r2SCAN+rVV10//rev-vdW-DF2 predicts that cyclo[CCCH2CHCHCCH2CH]* + O* → cyclo[CCCH2CHCHCCHCH]* + OH* on Rh(111) (remark: not checked against measurements; the slab's lower magnetic state isn't used) has a ΔE of reaction with adsorbates at infinite separation of -0.08 eV.

RPBE//rev-vdW-DF2 gives the elementary step SiHOC(CH3)(CHC(CH3)(O))* → SiOC(CH3)(CHC(CH3)(O))* + H* over the Mo(321) slab (remark: not checked against measurements) a ΔE of reaction with adsorbates at infinite separation of -0.58 eV.

rev-vdW-DF2 predicts that the reaction SiI2OCH(CH2N(CH3)2)(CH3)* → dmap* + SiI2* on Ni/Si-terminated NiSi(111) (dmap: 1-dimethylamino-2-propoxide) (remark: not checked against measurements; the surface itself rearranges; a bond is so stretched that an adsorbate may be little more than its pieces) has a ΔE of reaction with adsorbates at infinite separation of -0.44 eV.

rev-vdW-DF2//r2SCAN+rVV10 gives the reaction O-H* + HfCl4 → O-HfCl3* + HCl at a full inhibitor layer of acetylacetone (enol) (bound by Hacac + OH* → C5H7O2* + H2O; 2.5 per nm²), less one molecule per cell, on disordered RuO2 layer on Ru(0001), with 3.8 OH per nm² (a model of ruthenium's native oxide) (1.57 nm² cell) (remark: not checked against measurements; its electronic state is in doubt; one patch of a glass that a learned potential made) a reaction energy between isolated reactants and isolated products of -1.41 eV.

r2SCAN+rVV10//rev-vdW-DF2 gives the reaction CH2NH2* → CH2* + NH2* on Al-terminated RuAl(100) (remark: not checked against measurements) a ΔE of reaction with adsorbates at infinite separation of -0.02 eV.

RPBE//rev-vdW-DF2 gives the surface reaction CH2OH(ad) → CH2(ad) + OH(ad) on Si-terminated TiSi2(021) (C49 phase, axis order a < c < b) (remark: not checked against measurements) a ΔE of reaction with adsorbates at infinite separation of -1.15 eV.

RPBE//rev-vdW-DF2 predicts that dissociation of adsorbed SiCl3I into SiCl2I* and Cl* on Si-terminated NbSi2(10-12) (remark: not checked against measurements) has a ΔE of reaction with adsorbates at infinite separation of -0.92 eV.

optB88-vdW//rev-vdW-DF2 gives the reaction cyclo[C(CH(CH3)2)CHCHC(CH3)(O)CHCH]* → cymene* + O* on Ru(10-15) (cymene: p-cymene) (remark: not checked against measurements) a ΔE of reaction with adsorbates at infinite separation of -1.38 eV.

RPBE//rev-vdW-DF2 predicts that the surface reaction BHN(C(CH3)(NCH3))(CH3)(ads) → BN(C(CH3)(NCH3))(CH3)(ads) + H(ads) on Ir(111) (remark: not checked against measurements) has a ΔE of reaction with adsorbates at infinite separation of -1.15 eV.

HSE06-D3(BJ)//r2SCAN+rVV10 predicts that the reaction [C5H13O2Si]* + Ru(tmm)(CO)3 → [C5H13O2Si]Ru(tmm)(CO)2* + CO (Ru(tmm)(CO)3 = tricarbonyl(trimethylenemethane)ruthenium) at a full inhibitor layer of trimethoxy(propyl)silane (bound by Si(nPr)(OMe)3 + H* → SiC5H13O2* + CH4O; 2.8 per nm²), less one molecule per cell, on amorphous SiO2 with 4.1 OH/nm² (1.45 nm² supercell) (remark: not checked against measurements; one patch of a glass that a learned potential made; the slab has a lower form) has a reaction energy before product desorption, relative to the separated reactants of 0.96 eV and a reaction energy between isolated reactants and isolated products of 1.02 eV.

rev-vdW-DF2 predicts that SiCl2I2(ads) → SiCl2I(ads) + I(ads) on Ni-terminated δ-Ni2Si(100) (axes b < a < c) (remark: not checked against measurements; a bond is so stretched that an adsorbate may be little more than its pieces) has a ΔE of reaction with adsorbates at infinite separation of -1.97 eV.

rev-vdW-DF2 on r2SCAN+rVV10 geometries predicts that the reaction S-S + HF → S-F + H-S of one molecule with one S-S bond in GeS2 glass (typical-bond average, N = 3) (remark: the same calculation in r2SCAN+rVV10 missed its lab check on reaction energies; a learned potential made the glass; many such bonds gave no path) has an energy of the product minus that of the free molecule plus the empty glass of 1.08 eV.

PBE0-D3(BJ) on r2SCAN+rVV10 geometries gives the reaction Si-F + NH3 → Si-NH2 + HF of one molecule with one Si-F bond in amorphous silicon oxyfluoride (SiOF) whose F atomic fraction is 7% (represented by Si36F8O68) (at one 1.58 Å bond picked for a low transition state, with the attacked Si bonded to F at 1.58, O at 1.60, O at 1.61 and O at 1.62 Å, and the leaving F to Si at 1.58 Å, the 1st of 2 such) (remark: the same calculation in r2SCAN+rVV10 missed its lab check on reaction energies; the glass is a bond-switching model) a ΔEr (free gas + empty glass → reacted glass + free gaseous byproduct, < 0 if favorable) of 0.60 eV.

optB88-vdW//rev-vdW-DF2 gives the elementary step cyclo[C(CH3)CH2CH2CH2CH2]* → cyclo[C(CH3)CH2CH2CH2CH]* + H* over Si-terminated PtSi(011) (lattice parameters b < a < c) (remark: not checked against measurements) a ΔE of reaction with adsorbates at infinite separation of -0.29 eV.

r2SCAN+rVV10 gives the reaction O-H* + MoO2Br2 → O-MoOBr2(OH)* on amorphous HfO2 with 6.7 OH/nm² (1.19 nm² supercell) (remark: not checked against measurements; one patch of a glass that a learned potential made) a reaction energy before product desorption, relative to the separated reactants of -1.64 eV.

RPBE//r2SCAN+rVV10 predicts that the reaction Mg(C5H5)2(g) → MgC5H5* + C5H5* (dissociative adsorption; MgC5H5 goes to the N atom and C5H5 to the Ga atom) at two top atoms that surface each other across a trough (bare Ga and bare N) on clean GaN(10-10) (1.32 nm² cell) (remark: not checked against measurements) has a reaction energy with the separated reactants as the zero of energy, to the product of -0.42 eV.

RPBE//rev-vdW-DF2 predicts that Al(CH3)BrCl* → AlBrCl* + CH3* on Al-terminated Al3Ti(110) (remark: this method puts whole depositions too far uphill) has a ΔE of reaction with adsorbates at infinite separation of 0.25 eV.

r2SCAN+rVV10 predicts that the reaction O-H* + ZrCl4 → O-ZrCl3* + HCl (first ligand exchange) on hydroxylated wurtzite ZnO(0001), with 5.6 bridging OH per nm² (1.08 nm² cell) (remark: not checked against measurements; the polar slab has an unscreened field) has an energy of the separated products relative to the separated reactants of -2.12 eV and a reaction energy from separated reactants to separated products, best site found of -2.36 eV.

r2SCAN+rVV10//rev-vdW-DF2 predicts that the reaction Al(N(CH3)2)(EtCp)* → Al(N(CH3)2)* + (EtCp)* on Al/Co-terminated CoAl(110) (remark: this method puts whole depositions too far uphill; the slab's lower magnetic state isn't used) has a ΔE of reaction with adsorbates at infinite separation of -0.04 eV.

optB88-vdW//rev-vdW-DF2 predicts that surface decomposition of AlH(CH3)I* to AlH(CH3)* + I* on the Al termination of θ-CuAl2(001) (remark: this method puts whole depositions too far uphill) has a ΔE of reaction with adsorbates at infinite separation of 0.03 eV.

r2SCAN+rVV10 predicts that the reaction [CH3S]* + Ru(tmm)(CO)3 → [CH3S]Ru(tmm)(CO)2* + CO (Ru(tmm)(CO)3 = tricarbonyl(trimethylenemethane)ruthenium) at a full inhibitor layer of methanethiol (bound by MeSH → CH3S* + ½ H2; 6.2 per nm²), less one molecule per cell, on TiN(100) (clean surface) (1.78 nm² supercell) (remark: not checked against measurements) has a reaction energy before product desorption, relative to the separated reactants of 1.33 eV and a reaction energy between isolated reactants and isolated products of 1.24 eV.

PBE0-D3(BJ) on r2SCAN+rVV10 geometries predicts that the reaction Si-CH3 + HF → Si-F + CH4 of one molecule with one Si-CH3 bond in a-SiCN:H (39 at.% H, Si36N22C28H54) (single typical site: bond length 1.87 Å, Si under attack with 1 H and 3 C neighbors, departing C with 3 H and 1 Si neighbors at 105°, 113° and 114° to the bond) (remark: the same calculation in r2SCAN+rVV10 missed its lab check on reaction energies; the glass is a bond-switching model) has a ΔEr (free gas + empty glass → reacted glass + free gaseous byproduct, < 0 if favorable) of -1.46 eV.

optB88-vdW//rev-vdW-DF2 gives the reaction H2O* + O* → 2 OH* on Mo/N-terminated β-Mo2N(001) (remark: not checked against measurements) a ΔE of reaction with adsorbates at infinite separation of -0.32 eV.

optB88-vdW//rev-vdW-DF2 gives the Al(C2H5)3F* + TaF4* → Al(C2H5)2F* + Ta(C2H5)F4* step on the (110) surface of Al3Ta with Al termination (remark: this method puts whole depositions too far uphill) a ΔE of reaction with adsorbates at infinite separation of -0.23 eV.

rev-vdW-DF2//r2SCAN+rVV10 predicts that the etch step (*Si)SiF3 + HF(g) → *SiH + SiF4(g) (HF breaking the last Si-Si back bond; once the site has reacted with 2 HF) on Si(110) with a monolayer of H (one on each outermost Si atom) (1.25 nm² surface cell) (remark: not checked against measurements; may include the relief of strain in an etched pit) has a ΔE_rxn with reactants and products at infinite separation of -2.44 eV, a reaction energy ΔEr (free reactants to adsorbed products, desorption excluded) of -2.65 eV and a desorption energy of the gas-phase product of 0.21 eV.

RPBE//rev-vdW-DF2 gives the elementary step cyclo[C(CH2CH3)(SiCl2)CHCHCHCH]* → cyclo[C(CH2CH3)(SiCl)CHCHCHCH]* + Cl* over Si-terminated IrSi(011) (lattice parameters b < a < c) (remark: not checked against measurements) a ΔE of reaction with adsorbates at infinite separation of -0.21 eV.

HSE06-D3(BJ)//r2SCAN+rVV10 predicts that the reaction Ru(tmm)(CO)3 → Ru(tmm)(CO)2* + CO (Ru(tmm)(CO)3 = tricarbonyl(trimethylenemethane)ruthenium) at a full inhibitor layer of 3-hexyne (bound by hexyne + H* → C6H11*; 2.7 per nm²), less one molecule per cell, on amorphous TiO2 with 4.1 OH/nm² (1.46 nm² supercell) (remark: not checked against measurements; one patch of a glass that a learned potential made) has a reaction energy before product desorption, relative to the separated reactants of 0.61 eV.

rev-vdW-DF2 predicts that the reaction NH* → H* + N* on W(110) (remark: not checked against measurements) has a ΔE of reaction with adsorbates at infinite separation of -0.22 eV.

rev-vdW-DF2 gives the reaction COOH* → CO2* + H* on Al/Rh-terminated RhAl(110) (remark: not checked against measurements) a ΔE of reaction with adsorbates at infinite separation of -0.06 eV.

rev-vdW-DF2 gives the reaction CH3N(CH2)CHCN(CH3)CH3* → CH3N(CH)CHCN(CH3)CH3* + H* on Co(0001) (remark: not checked against measurements) a ΔE of reaction with adsorbates at infinite separation of -0.11 eV.

ωB97M-V//r2SCAN+rVV10 gives the reaction O-H* + MoO2Cl2 → O-MoO2Cl* + HCl at a full inhibitor layer of trimethoxy(propyl)silane (bound by Si(nPr)(OMe)3 + H* → SiC5H13O2* + CH4O; 1.6 per nm²), less one molecule per cell, on amorphous Ta2O5 with 4.7 OH per nm² (1.27 nm² cell) (remark: not checked against measurements; one patch of a glass that a learned potential made; the slab has a lower form) a reaction energy between isolated reactants and isolated products of -0.14 eV.

rev-vdW-DF2 predicts that splitting of chemisorbed WO2Cl2 into adsorbed WOCl2 and an oxygen adatom on Si-terminated WSi2(112) with the tetragonal structure (remark: this method puts whole depositions too far uphill; the surface itself rearranges) has a ΔE of reaction with adsorbates at infinite separation of 0.21 eV.